formula & space group & case & method & remark & result \\
\hline
ferroelectric orthorhombic ZrO$_2$ & - & La atom occupying a Zr lattice site, in the growth that favours it most & r2SCAN with HSE06 band edges & - & defect formation energy ΔH$_D$,q (q = 0, E$_F$ = E$_V$) 2.65 eV; defect formation energy ΔH$_D$,q (q = -1, E$_F$ = E$_V$) 3.52 eV \\
bixbyite Sc$_2$O$_3$ & - & diffusion of the $\mathrm{Ga_{Sc}}$-$\mathrm{Vac_{Sc}}$ complex, charge state -3 & DFT-HSE06 & - & migration barrier for 3D diffusion 2.29 eV; energy of the highest-lying transition state in which the impurity atom moves 1.74 eV \\
orthorhombic SrAg$_2$SiSe$_4$ & No. 23 & (0 1 1) surface plane, top layer half a plane of Sr, then Se & r2SCAN+rVV10 & - & tensile surface stress τ averaged over in-plane directions 0.3 N/m \\
LaTi$_{0.25}$Ga$_{0.75}$O$_3$ & No. 62 & disordered solid solution & r2SCAN+U & - & ΔE$_{mix}$ 5.1 meV atom⁻¹; regular solution parameter Ω 0.137 eV per shared site; net magnetic spin moment μ$_{spin}$ 0.00 μ_B/atom; calculated density 6.93 g cm⁻³; excess volume relative to Vegard's law 0.2 % \\
monoclinic Y$_2$Mo$_3$Si$_4$ & No. 14 & (0 1 0) surface plane, top layer YMo, then Si & DFT-r2SCAN & - & tensile surface stress τ averaged over in-plane directions 2.0 N/m \\
ZB GaAs & - & As–Be complex ($\mathrm{As_{Ga}}$–$\mathrm{Be_{Ga}}$) & DFT-r2SCAN & - & relative energy of the most stable configuration found at 5.67 Å separation (q = +1, closest pair set to zero) 0.13 eV \\
monoclinic HfZrO$_4$ & No. 7 & Ga–Mg complex ($\mathrm{Ga_{Hf}}$–$\mathrm{Mg_{Hf}}$), an ordered alloy & DFT-HSE06 & some electrons of Ga_Hf–Mg_Hf(-5) may be the host's own; Ga_Hf–Mg_Hf(-5) may not be converged; the host may rearrange around Ga_Hf–Mg_Hf(-5); some electrons of Ga_Hf(-3) may be the host's own; the host may rearrange around Ga_Hf(-3) & pair binding energy (Fermi energy at the conduction band edge, > 0 is attractive) -0.62 eV \\
orthorhombic RuAsP & No. 31 & - & r2SCAN with HSE06 band edges & - & Fermi-level limit for hole doping measured upward from the top of the valence band -0.41 eV; n-type pinning energy below the conduction band minimum -0.61 eV \\